DFT results

crystal, space group, method, volume [Å³ per atom]
CsKAu, Cmcm, r²SCAN, 50.2
PrAcO2Te, Cmcm, r²SCAN, 23.4
PrNi2Pt3, P6/mmm, r²SCAN, 16.6
H1 Mo1 N2, P3m1, r²SCAN, 9.9